Crystal	Space group	System	Method	Remark	Ideal strength in uniaxial strain (first peak of the true stress) [GPa]	Engineering tensile strain at the peak stress [%]
Al	Fm-3m	in uniaxial strain normal to (111), lateral lattice held	DFT (PBEsol)	not checked against measurements; in r2SCAN an instability sets in before the peak	11.9	27